Calculated properties

r²SCAN+rVV10 run on tetragonal P4mm BaTiO3(001) ferroelectric capacitor with Pt(001) electrodes under short-circuit boundary conditions, 17 cation planes thick, ending in TiO2, fcc Pt strained to fit the film, abrupt single-domain model, planes counted from the interface that the polarization points away from (remark: not checked against measurements) finished: out-of-plane polar displacement of cations relative to anions in cation layer 1 = 0.02 Å, out-of-plane polar displacement of cations relative to anions in cation layer 2 = 0.09 Å, out-of-plane polar displacement of cations relative to anions in cation layer 3 = 0.10 Å, out-of-plane polar displacement of cations relative to anions in cation layer 4 = 0.09 Å, out-of-plane polar displacement of cations relative to anions in cation layer 5 = 0.11 Å, out-of-plane polar displacement of cations relative to anions in cation layer 6 = 0.09 Å
r²SCAN+rVV10 run on ferroelectric o-phase (Pca21) Hf0.5Zr0.5O2 (111) layer between two grounded Ru (0001) contacts, 6 cation planes thick, ordered alloy, hcp Ru strained to fit the film, abrupt single-domain model, polarization counted from cubic fluorite, with 1/4 O removed for each outermost cation at its top interface, polarized toward the top interface, planes counted from the interface that the polarization points away from (remark: not checked against measurements) finished: out-of-plane polar displacement of cations relative to anions in cation layer 1 = 0.15 Å, out-of-plane polar displacement of cations relative to anions in cation layer 2 = 0.18 Å, out-of-plane polar displacement of cations relative to anions in cation layer 3 = 0.17 Å, out-of-plane polar displacement of cations relative to anions in cation layer 4 = 0.17 Å, out-of-plane polar displacement of cations relative to anions in cation layer 5 = 0.17 Å, out-of-plane polar displacement of cations relative to anions in cation layer 6 = 0.22 Å
r²SCAN+rVV10 run on wurtzite-phase AlN(0001) layer between two platinum (111) contacts held at the same potential, 8 cation planes thick, fcc Pt strained to fit the film, abrupt single-domain model, planes counted from the interface that the polarization points away from (remark: not checked against measurements; an electrode reconstructed) finished: out-of-plane polar displacement of cations relative to anions in cation layer 1 = 0.51 Å, out-of-plane polar displacement of cations relative to anions in cation layer 2 = 0.59 Å, out-of-plane polar displacement of cations relative to anions in cation layer 3 = 0.59 Å, out-of-plane polar displacement of cations relative to anions in cation layer 4 = 0.59 Å, out-of-plane polar displacement of cations relative to anions in cation layer 5 = 0.59 Å, out-of-plane polar displacement of cations relative to anions in cation layer 6 = 0.59 Å
r²SCAN+rVV10 run on a shorted capacitor of wurtzite Al0.67Sc0.33N (0001) between Pt(111) electrodes, 6 cation planes thick, ordered alloy with zigzag chains of the rarer cation, fcc Pt strained to fit the film, abrupt single-domain model, planes counted from the interface that the polarization points away from (remark: not checked against measurements) finished: out-of-plane polar displacement of cations relative to anions in cation layer 1 = 0.45 Å, out-of-plane polar displacement of cations relative to anions in cation layer 2 = 0.52 Å, out-of-plane polar displacement of cations relative to anions in cation layer 3 = 0.52 Å, out-of-plane polar displacement of cations relative to anions in cation layer 4 = 0.51 Å, out-of-plane polar displacement of cations relative to anions in cation layer 5 = 0.51 Å, out-of-plane polar displacement of cations relative to anions in cation layer 6 = 0.57 Å
r²SCAN+rVV10 run on tetragonal P4mm PbTiO3(001) ferroelectric capacitor with Ir(001) electrodes under short-circuit boundary conditions, 17 cation planes thick, ending in PbO, fcc Ir strained to fit the film, abrupt single-domain model, planes counted from the interface that the polarization points away from (remark: not checked against measurements) finished: out-of-plane polar displacement of cations relative to anions in cation layer 1 = 0.57 Å, out-of-plane polar displacement of cations relative to anions in cation layer 2 = 0.34 Å, out-of-plane polar displacement of cations relative to anions in cation layer 3 = 0.50 Å, out-of-plane polar displacement of cations relative to anions in cation layer 4 = 0.36 Å, out-of-plane polar displacement of cations relative to anions in cation layer 5 = 0.50 Å, out-of-plane polar displacement of cations relative to anions in cation layer 6 = 0.36 Å